First-principles data

When Sc5Sb4S (Immm, no. 71) (-1.6% uniaxial strain along [010]) is calculated with PET-MAD-S 1.6 (machine-learned potential), the strain energy per atom is 3.103 meV per atom and the axial stress under uniaxial loading (tensile positive) is -2.629 GPa.

We ran PET-OMat-S (machine-learned potential) on Pd3Au2Al (Cmmm) (-1% biaxial strain in the (001) plane) and found that its strain energy per atom is 0.648 meV per atom and its mean biaxial stress (tension positive) is -0.697 GPa.

We ran SevenNet-0 (machine-learned potential) on scheelite-type yttrium orthovanadate (-4.5% uniaxial strain along [001]) and found that its strain energy per atom is 11.75 meV per atom and its axial stress under uniaxial loading (tensile positive) is -6.889 GPa.

When a sheet of WMoS3Se (-2% uniaxial strain in its plane, at right angles to a shortest lattice vector) is calculated with Stillinger-Weber (force field), the strain energy per atom is 4.039 meV per atom and the in-plane uniaxial stress (+ tensile, − compressive) is -2.247 N/m.

We ran GGA-PBEsol on Ba5V5O14 (P-3m1, no. 164) (+0.5% biaxial strain in the (0001) plane) (remark: doubtful) and found that its strain energy per atom is 0.406 meV per atom and its mean biaxial stress (tension positive) is 1.035 GPa.

We ran GGA-PBEsol on D019 Fe3Ga (-1.5% biaxial strain in the (0001) plane) (remark: doubtful) and found that its strain energy per atom is 6.886 meV per atom.

When HfOSe (P4/nmm, no. 129) (-1.5% biaxial strain in the (110) plane) is calculated with MACE-MPA-0 (machine-learned potential), the strain energy per atom is 7.188 meV per atom and the mean biaxial stress (tension positive) is -5.449 GPa.

When Ag3InP2O8 (C2/m, no. 12) (+3% biaxial strain in the (001) plane) is calculated with GGA-PBEsol, the strain energy per atom is 6.380 meV per atom and the mean biaxial stress (tension positive) is 2.789 GPa.